We ran rev-vdW-DF2 on a neutral As-on-Al antisite (As_{Al}) (site 1 of 7) in Al7P3As4 in R3m (42-site supercell, all Δμ = 0 relative to the elemental phases) (remark: doubtful: it includes the strain energy of another functional's geometry) and found that its ΔE_f is 2.58 eV. When ordered Hg0.5Zn0.5Se0.5Te0.5 in P3m1 is calculated with HISS, the calculated energy gap is 0.42 eV. We ran BEEF-vdW on Ti4Ge2AlPb in P2/m and found that its N(E) within ~0.4 eV of E_F is 0.606 states/eV per atom. When Sr on the Ba site (Sr_{Ba}) in BaPbSn2O6 in Pmm2 (on 1 of 4 sublattice sites) is calculated with CAM-B3LYP, the calculated largest spacing between adjacent energy levels near the Fermi level is 5.714 eV and the calculated ε(lowest unoccupied) − ε(highest occupied) is 5.714 eV. When Nb3WMo6 in P21/m is calculated with optB88-vdW (remark: doubtful: it includes the strain energy of another functional's geometry), the E_f is -0.10 eV/atom. When Zr4Sn2CN in P-3m1 is calculated with PBEsol, the calculated energy gap is 0.00 eV. We ran r2SCAN on Al on the Ga site (Al_{Ga}) in rock-salt gallium monotelluride in Fm-3m (on 1 of 27 sublattice sites) (remark: doubtful) and found that its substitution energy E_sub is -0.37 eV. We ran r2SCAN on Na on the Zr site (Na_{Zr}) in Zr2VFe3 in R-3m (on 1 of 8 sublattice sites) (remark: doubtful) and found that its N(E) within ~0.4 eV of E_F is 0.737 states/eV per atom, its spin polarization near the Fermi level is 12.09 %, its net spin magnetization integrated over the cell is 14.02 μB and its largest on-site spin moment is 2.468 μB. We ran PET-OMAD-S (machine-learned potential) on HfZrBiSb in P-3m1 and found that its VRH shear modulus G is 37.21 GPa, its VRH-averaged elastic modulus E is 99.06 GPa, its c11 is 121.0 GPa, its c12 is 77.77 GPa, its c13 is 89.09 GPa and its c33 is 128.8 GPa. When the (100) surface of YCoGe2 in Cmcm (6.1 Å film) is calculated with r2SCAN+rVV10, the N(E) within ~0.2 eV of E_F is 0.687 states/eV per atom. We ran rMS-RPBEl on AuInSn2 in R3m and found that its N(E) within ~0.2 eV of E_F is 0.400 states/eV per atom and its mean magnitude of the group velocity on the Fermi surface is 9.336 10⁵ m/s. When RbLuO2 in P6_3/mmc is calculated with HSE06, the calculated largest spacing between adjacent energy levels near the Fermi level is 5.197 eV and the calculated ε(lowest unoccupied) − ε(highest occupied) is 5.197 eV.